RPBE//rev-vdW-DF2 run on surface reaction RuOF_ads → RuF_ads + O_ads on Ru(0001) with 3.9 × 10¹⁴ cm⁻² of preadsorbed O, A = 1.02 nm² (remark: this method puts whole depositions too far uphill) finished: energy change of the surface reaction, each species adsorbed on its own = -0.23 eV
r2SCAN+rVV10//rev-vdW-DF2 run on Mo(110) surface reaction step Zn(C₂H₅)(s) + MoO₂F₂(s) → Zn(C₂H₅)F(s) + MoO₂F(s), with (s) denoting an adsorbed surface species (remark: this method puts whole depositions too far uphill) finished: energy change of the surface reaction, each species adsorbed on its own = 0.04 eV